Within DFT-r2SCAN, triclinic La6SnO12 (P-1) is found to have a N(EF) including spin-orbit coupling of 0.20 per eV per atom. N incorporated on the Sb sublattice (NSb) in half-Heusler YPdSb (F-43m) was studied in DFT-HSE06, where its E(-/0) - E_VBM equals 0.08 eV and its E_CBM - E(-/0) equals 0.35 eV. orthorhombic CrRh4Ir (Cmmm) was studied in r2SCAN + spin-orbit coupling, where its orbital magnetic moment of iridium with spins along the b axis equals 0.097 μB, its orbital moment of Cr for a-axis magnetisation equals 0.019 μB and its orbital moment of Ir for a-axis magnetisation equals 0.055 μB. Within HSE06 + spin-orbit coupling, orthorhombic Ag2HgGeO4 (Fmm2) is found to have a S_undoped(600 K) with DOS scattering of -641 μV K⁻¹ and a S_undoped(900 K) with DOS scattering of -409 μV K⁻¹. Within r2SCAN with HSE06 band edges, Ni on Mg's site in Mg3Al14O24 (Cm) (site 2a at 0.17 0 0.42, in the growth that favours it most) (remark: further charges may be stable) is found to have a formation energy ΔEf with the Fermi level at the center of the bandgap of 0.48 eV. Within DFT-r2SCAN, amorphous Mo38Ni13Si31W18 alloy (remark: a learned potential made the glass) is found to have an elastic modulus of 189.401 GPa. orthorhombic Ce2OsN3 (Immm) was studied in DFT-r2SCAN, where its Os-site Vzz equals -37.2 ×10²¹ V/m², its Os quadrupolar asymmetry parameter ηQ equals 0.77, its magnitude of CQ(Os) equals 774 MHz and its highest nuclear quadrupole resonance frequency of osmium equals 424 MHz. monoclinic La5Ag (Cm) was studied in DFT-r2SCAN, where its average QTAIM charge of La equals 0.29 e and its average QTAIM charge of Ag equals -1.46 e.